DFT results

Compound  System  Functional  Remark  Core-level Ti 2p binding-energy shift (relative to the same atom without the defect) [eV]  Initial-state part of the Ti 2p shift (relative to the same atom without the defect) [eV]  Final-state (screening) part of the Ti 2p shift (relative to the same atom without the defect) [eV]
TiN(001)/m-HfO₂(010)/TiN(001) stack with 3.7 extra O atoms per nm²  Ti atom (bonded to 5 N at 2.06 to 2.13 Å; 2.2 Å from the defect's centre; 2.1 Å into the electrode from the electrode's outer plane) at an N vacancy (4.2 Å into the electrode from the electrode's outer plane) in a stack  PBEsol ΔSCF on r²SCAN geometries  atoms' shifts narrowly missed their lab check; one small model of the interface  -0.31  -0.34  0.03